Computed values

Formula  Space group  Method  Remark  Result
neodymium titanium tantalum oxide (NdTiTaO6)  Pna21  DFT-r2SCAN  4f moments left out  net spin moment 0.00 μB per atom
Mg2SeS  I-42d  DFT-r2SCAN  -  V/N 24.4 Å3/atom
vanadium molybdenum carbide (V2Mo2C3)  C2/m  DFT-r2SCAN  -  E_form -0.31 eV/atom
Gd2CF2  P-3m1  DFT-HSE06  -  computed Eg (direct) 1.88 eV
manganese beryllium boride (MnBeB3)  P2/m  DFT-PBEsol  -  net spin moment 0.00 μB per atom
Ta-W-Cu-Al compound TaWCuAl5  Pmm2  DFT-r2SCAN  -  net spin moment 0.00 μB per atom
tin tungsten oxide (Sn4WO11)  P-1  DFT-PBEsol  -  E_form -1.82 eV/atom
Na5(IO3)4F·2H2O  I4  r²SCAN+rVV10  -  mass per unit volume 3.33 g/cm3; E_hull (compound itself excluded from the hull) 75 meV per atom; energy of cohesion 3.29 eV/atom